Calculated properties

| formula | system | method | remark | emission width at 300 K (hole capture at charge +1) [eV] |
|---|---|---|---|---|
| c-BP | P antisite on the B site (P_B) | r2SCAN with HSE06 band edges | further charges may be stable | 0.27 |